Computed values

GAM gives oxygen-site sulfur (site 1 of 3) in YCrO4F (space group C2/m) (1/16 substitution) (remark: doubtful: it includes the strain energy of another functional's geometry) a substitution energy E_sub of 2.63 eV.